We ran revPBE on the o-HfO2 (100) surface (Pca2_1, #29) (d_slab = 7.9 Å) and found that its IP is 6.92 eV. When the K2ClBr (11-20) surface (R-3m, #166) (d_slab = 4.5 Å) is calculated with DFT-PBE, the IP is 5.87 eV. We ran HSE06@PBE on a nanosheet of SnPbO2 (P4/nmm, #129) (5-layer) (remark: doubtful) and found that its IP is 3.84 eV. When the (11-20) surface of Cu2InScO4 (P-3m1) (8.1 Å film) is calculated with DFT-r2SCAN, the IP is 4.33 eV. When the AlGaIn2Sb4 (11-20) surface (P3m1, #156) (d_slab = 6.7 Å) is calculated with DFT-PBEsol, the IP is 4.96 eV. When the AlInP2 (11-20) surface (P3m1, #156) (d_slab = 10.0 Å) is calculated with DFT (LDA), the IP is 5.63 eV. When the BPS4 (100) surface (I-4, #82) (d_slab = 10.6 Å) is calculated with PW91, the IP is 5.60 eV. We ran DFT-r2SCAN on the SnGeO4 (001) surface (P2/c, #13) (d_slab = 5.1 Å) and found that its IP is 8.97 eV. We ran DFT (LDA) on the Cd3Se2Te (11-20) surface (P3m1, #156) (d_slab = 8.8 Å) and found that its IP is 5.72 eV. When the ZnSiN2 (11-20) surface (P3m1, #156) (d_slab = 13.8 Å) is calculated with DFT-PBEsol, the IP is 4.95 eV. We ran DFT (LDA) on a nanosheet of BN (P-6m2, #187) (3-layer) and found that its IP is 6.04 eV. We ran DFT-PBE on a nanosheet of MoW2S6 (Cm, #8) (2-layer) (remark: doubtful) and found that its IP is 5.26 eV. When the Li2NaH3 (10-10) surface (P-3m1, #164) (d_slab = 10.5 Å) is calculated with HSE06@PBE, the IP is 4.23 eV. We ran DFT-r2SCAN on the TaRhO4 (110) surface (I4_1md, #109) (d_slab = 9.5 Å) and found that its IP is 6.78 eV. We ran revPBE on the β-Ga2O3 (100) surface (C2/m, #12) (d_slab = 17.9 Å) and found that its IP is 6.88 eV. We ran DFT (LDA) on the AlGaInAs3 (11-20) surface (P3m1, #156) (d_slab = 4.1 Å) and found that its IP is 5.53 eV. We ran PBEsol+D3(BJ) on a (001) slab of SiO2 (thickness of about 9 Å, with substitution of the outermost O by Se) and found that its IP is 6.49 eV. When the RuSe2 (001) surface (Pa-3, #205) (d_slab = 11.9 Å) is calculated with HSE06@PBE, the IP is 5.58 eV. When the (11-20) surface of MgHgSeTe (P3m1) (8.9 Å film) is calculated with DFT-PBE, the IP is 5.68 eV. When the HfOTe (11-20) surface (P3m1, #156) (d_slab = 8.8 Å) is calculated with optB88-vdW, the IP is 5.62 eV. When the (11-20) surface of Cd5STe4 (R3m) (6.9 Å film) is calculated with PBE+D3, the IP is 5.39 eV. We ran DFT (LDA) on the Al5PAs3Sb (010) surface (Cm, #8) (d_slab = 8.1 Å) and found that its IP is 5.42 eV. When a (001) slab of ZnP2 (ca. 14 Å thick) is calculated with AM05, the IP is 4.77 eV. When the AlGaB2N4 (11-20) surface (P3m1, #156) (d_slab = 5.8 Å) is calculated with DFT-PBE, the IP is 5.08 eV. When the AlIn2P2As (11-20) surface (P3m1, #156) (d_slab = 6.2 Å) is calculated with DFT-PBE, the IP is 5.32 eV. When a nanosheet of ZrHf2Se6 (P-31m, #162) (1 ML) is calculated with PBE0@PBE, the IP is 6.29 eV. When the GeSiO4 (110) surface (C222_1, #20) (d_slab = 15.2 Å) is calculated with HSE06@PBE, the IP is 9.64 eV. When a nanosheet of 1T-SnSSe (1 ML) is calculated with PBE+D3(BJ) (remark: doubtful), the IP is 5.97 eV. We ran DFT-PBE on a nanosheet of Mo3Se4S2 and found that its IP is 5.47 eV. When a (110) film of CdZnTe2 (about 9 Å thick, with Se for the outermost Te) is calculated with HSE06@PBE, the IP is 5.91 eV. We ran DFT-HSE06 on the Zn2CdMg2Te5 (010) surface (Imm2, #44) (d_slab = 8.9 Å) and found that its IP is 5.97 eV. We ran DFT-PBE on a nanosheet of ZrHf2Se5Te and found that its IP is 5.11 eV.